{"compound": "RbLiPa2S5", "space_group": "I4/mcm", "method": "HSE06", "max abs(m) in Pa atomic spheres [Bohr magnetons]": 0.86}
{"compound": "Na2BiCl6", "space_group": "C2/m", "method": "r2SCAN+rVV10", "magnitude of the Bi quadrupole coupling constant [MHz]": 45.3, "max. NQR freq. (Bi) [MHz]": 7.39}
{"compound": "CuScSnS4", "space_group": "Imma", "method": "r2SCAN shifted to the HSE06 gap", "real part of the refractive index for E ∥ a at 589 nm": 3.68, "refractive index along the b axis at 589 nm": 3.46, "nc(589 nm)": 3.41}
{"compound": "Ba2MnTe3", "space_group": "Pnma", "method": "r2SCAN+rVV10", "Mn-projected spin moment magnitude from a calculation with spin-orbit coupling [Bohr magnetons]": 4.30}
{"compound": "C5H3N3O2", "space_group": "P21/c", "method": "HSE06", "calculated band gap [eV]": 4.11}
{"compound": "Pd2SnYb", "space_group": "Fm-3m, #225", "method": "r2SCAN", "real permittivity ε′ at 633 nm": -10, "dielectric loss factor ε″ at 633 nm wavelength": 15}
{"compound": "Au2Sr2Zn3", "space_group": "C2/m, #12", "method": "r2SCAN", "mean Sr Bader volume [Å3]": 20.4, "mean Au Bader volume [Å3]": 29.0, "mean Zn Bader volume [Å3]": 20.4}
{"compound": "BaNd2O7Sc2", "space_group": "P42/mnm, #136", "method": "r2SCAN shifted to the HSE06 gap", "static refractive index n(0)": 2.01, "optical permittivity ε_opt": 4.05, "index of refraction at 589 nm": 2.05, "birefringence in the long-wavelength limit": 0.012, "birefringence value (Δn) at λ = 589 nm": 0.012, "Abbe's number": 40}
{"compound": "GaMg6Pd", "space_group": "I4/mmm, #139", "method": "r2SCAN", "V/N [Å^3/atom]": 19.6}
{"compound": "As2Ba4P", "space_group": "I-42d, #122", "method": "r2SCAN+rVV10", "net magnetic moment μ [Bohr magnetons per atom]": 0.08}
{"compound": "AgBa4F10", "space_group": "R-3m, #166", "method": "r2SCAN", "Ag–F nearest-neighbor distance [Å]": 2.09, "Ba–F nearest-neighbor distance [Å]": 2.52}
{"compound": "CaPtGeO6", "space_group": "P-31c", "method": "r2SCAN", "heat of formation [eV atom⁻¹]": -1.53}